DFT results

Formula, Symmetry, System, Functional, Remark, Result
sapphire (Al2O3), -, "Au replacing Al (Au_Al), charge +1, spin 1/2, about C1 symmetry, nucleus: O with 3 Al at 1.84 to 2.00 Å and 1 Au at 2.16 Å, 2.16 Å from the atom with the most spin", HSE, "the sign means little, as η is near 1", quadrupole coupling eQVzz/h of ¹⁷O 3.05 MHz; field-gradient asymmetry η 0.95
monoclinic HfO2, P21/c, "Sn on Hf's site next to W on Hf's site, charge 0, spin 1, about C1 symmetry, nucleus: O with 1 W at 2.04 Å, 1 Hf at 2.05 Å and 1 Sn at 2.10 Å, 2.04 Å from the atom with the most spin", r²SCAN on HSE06 geometries, -, quadrupole coupling eQVzz/h of ¹⁷O 3.08 MHz; net spin on the atom (in its Voronoi cell) 0.086 electrons
monoclinic ZrO2, -, "Ru replacing Zr (Ru_Zr), charge -3, spin 1/2, about C1 symmetry, nucleus: O with 3 Zr at 2.07 to 2.16 Å, 2.99 Å from the atom with the most spin", r²SCAN on HSE06 geometries, this charge is never the stable one, quadrupole coupling eQVzz/h of ¹⁷O -0.55 MHz; net spin on the atom (in its Voronoi cell) 0.029 electrons